{"formula": "HgGaAsS", "sg": "#160", "case": "gap: own, wavelength: 589, thickness: 500", "xc": "r2SCAN with independent particles and r2SCAN's gap, where absorption reaches 1 per μm", "threshold energy hν for an absorption coefficient of 1 per micron [eV]": 0.59}
{"formula": "RbMoAsO6", "sg": "Ima2", "xc": "r2SCAN with independent particles and HSE06's gap, where absorption reaches 1 per μm", "threshold energy hν for an absorption coefficient of 1 per micron [eV]": 3.57}
{"formula": "CsLuO2", "sg": "#122", "case": "gap: HSE06, wavelength: 589, thickness: 500", "xc": "r2SCAN with independent particles and HSE06's gap, where absorption reaches 1 per μm", "threshold energy hν for an absorption coefficient of 1 per micron [eV]": 5.57}
{"formula": "Ge2TeSe", "sg": "#160", "case": "gap: G0W0, wavelength: 1064, thickness: 500", "xc": "r2SCAN with independent particles and G0W0's gap, where absorption reaches 1 per μm", "remark": "by direct transitions alone, 0.54 eV above the indirect gap", "threshold energy hν for an absorption coefficient of 1 per micron [eV]": 1.14}